{"formula": "α-BeO", "case": "(H(i)–V(O)) defect complex, defect charge of -1", "xc": "DFT-r2SCAN", "remark": "such values missed their lab check, which had only other elements", "ΔEB(Be 1s) relative to the perfect crystal (initial state, mean of 2 atoms 1.2 Å from the defect centre) [eV]": -0.55, "Be 1s BE(defective) − BE(pristine), initial state only, 2-atom mean for the lower-valued of 2 kinds of site at 2.2 Å from the defect centre [eV]": -0.58, "initial-state Be 1s core-level binding energy shift relative to the pristine crystal for an atom 2.2 Å from the defect center (higher value of 2 inequivalent site types at that distance) [eV]": -0.40, "initial-state Be 1s core-level binding energy shift relative to the pristine crystal for an atom 2.4 Å from the defect center [eV]": -0.56, "initial-state Be 1s core-level binding energy shift relative to the pristine crystal for an atom 3.0 Å from the defect center [eV]": -0.73, "ΔEB(Be 1s) relative to the perfect crystal (initial state, mean of 2 atoms 3.1 Å from the defect centre) [eV]": -0.52}